Calculated properties

crystal	space group	case	functional	result
MoN	P63/mmc	+1.2% biaxial strain in the (11-20) plane	r2SCAN meta-GGA	strain perpendicular to the (11-20) plane -0.754 %
PtSiP2	P-4m2, tetragonal	lattice fixed to that of NiSiP2	r2SCAN meta-GGA	average distance from each atom to its closest neighbor 2.205 Å; mean distance d_avg of the 4 nearest atoms from the Pt site 2.249 Å